Computed values

Calculations on an In atom (bonded to 5 O; to 6 O without the defect; 2.24 Å from the defect) at an O vacancy holding two H (charge +2; as one H on metal and a hydroxyl; the missing O was bonded to 1 In and 2 Ga; nearest metals Ga at 1.8 Å, In at 2.2 Å, Ga at 2.5 Å, Ga at 3.4 Å and Ga at 3.8 Å) in In-Ga-Zn oxide (amorphous, 2:3:1 metal atomic ratio) with HSE06 on r2SCAN geometries (remark: such values missed their lab check, which had only other elements; a learned potential made the glass) yield a ¹¹⁵In C_Q of 155 MHz.

Calculations on the reaction TaCp2* + H* → Ta(Cp)* + CpH* on N-terminated ε-TaN(10-11) with harmonic transition-state theory on r2SCAN+rVV10//rev-vdW-DF2 (remark: the same calculation in rev-vdW-DF2 missed its lab check on barriers; the barrier may be far too high, as the path may not begin at the reactant's lowest pose) yield a log10(kf/s⁻¹) at 200 °C, per site at unit coverages of -21.1, a log10(kf/s⁻¹) at 300 °C, per site at unit coverages of -14.8, a log10(kf/s⁻¹) at 400 °C, per site at unit coverages of -10.5 and a log10 of the reverse rate constant in s⁻¹ at 300 °C, per site at unit coverages of -11.6.